Computed values

hcp Lu, -1.5% uniaxial strain along [11-20]
functional: vdW-DF2
density of states within about 0.2 eV of the Fermi level: 1.802 states/eV per atom
mean Fermi velocity: 2.787 10⁵ m/s
energy relative to the unstrained cell: 1.744 meV/atom
uniaxial stress, positive in tension: -1.162 GPa

Si3Sr4Zn (#25)
functional: LDA
density of states within about 0.2 eV of the Fermi level: 0.470 states/eV per atom

Ba2Bi2O5 (#46), -3% biaxial strain in the (001) plane
functional: PET-OMat-S (machine-learned potential)
volume: 20 Å³/atom

GeSe2 (#92)
functional: PET-OMat-S+D3(BJ) (machine-learned potential)
volume: 26 Å³/atom

Ge2Si3 (Imma), -2% biaxial strain in the (010) plane
functional: GGA-PBEsol
energy relative to the unstrained cell: 10.25 meV/atom
mean in-plane stress, positive in tension: -3.851 GPa

CoHfInPd (#129)
functional: MACE-MPA-0 (machine-learned potential)
volume: 16 Å³/atom

Cl7FGe2Pb (#8)
functional: rev-vdW-DF2
mean electron mass: 1.26 m_e

ZrNiGa (P63/mmc)
functional: r²SCAN
volume: 16 Å³/atom